Computed values

Rb2LiRhBr6 (P-3m1) / DFT (PBEsol) (remark: doubtful) / hole conductivity effective mass (directional harmonic mean): 2.355 m_e
Al$_{5}$N$_{6}$Sc (#146) / GLLB-SC / hole conductivity effective mass (directional harmonic mean): 0.870 m_e
ordered Ga$_{0.75}$Al$_{0.25}$P$_{0.75}$As$_{0.25}$ (#8), +1.5% biaxial strain parallel to (010) / GLLB-SC / hole conductivity effective mass (directional harmonic mean): 0.229 m_e
Ge1 O1 P2 Si1 (P2₁) / r2SCAN meta-GGA / hole conductivity effective mass (directional harmonic mean): 0.763 m_e
BaHfS$_{3}$ (#156) / DFT (PBEsol) / hole conductivity effective mass (directional harmonic mean): 0.825 m_e / Hill shear modulus: 22.56 GPa / Young's modulus E in the Hill approximation: 60.94 GPa / elastic modulus C$_{11}$: 105.3 GPa / elastic modulus C$_{12}$: 76.02 GPa
cubic HfO$_{3}$Sr (#221), at 6 GPa / DFT (PBE) (remark: doubtful) / hole conductivity effective mass (directional harmonic mean): 1.226 m_e
Al$_{3}$As$_{2}$P (#119) / DFT (PBE) / hole conductivity effective mass (directional harmonic mean): 0.267 m_e / Hill shear modulus: 42.13 GPa / Young's modulus E in the Hill approximation: 105.8 GPa / elastic modulus C$_{11}$: 136.5 GPa / elastic modulus C$_{12}$: 27.63 GPa
O$_{5}$SbTa (#6) / r2SCAN meta-GGA / hole conductivity effective mass (directional harmonic mean): 2.056 m_e
GeSi2C3 (P63mc), -2.4% biaxial strain in the (11-20) plane / DFT (PBE) / hole conductivity effective mass (directional harmonic mean): 0.592 m_e / E$_{strain}$: 20.47 meV atom⁻¹ / ⟨σ$_{∥}$⟩ (tension positive): -12.61 GPa
Hf$_{2}$KO$_{6}$Sc (#38), at 10 GPa / GLLB-SC / hole conductivity effective mass (directional harmonic mean): 1.743 m_e
ordered MgS$_{0.875}$Se$_{0.125}$ (#156), +0.5% uniaxial deformation along [0001] / DFT (PBEsol) / hole conductivity effective mass (directional harmonic mean): 0.700 m_e / E$_{strain}$: 0.117 meV atom⁻¹ / uniaxial normal stress (compression negative): 0.334 GPa
GeSi2O6 (C2) / MS2 (remark: doubtful) / hole conductivity effective mass (directional harmonic mean): 3.329 m_e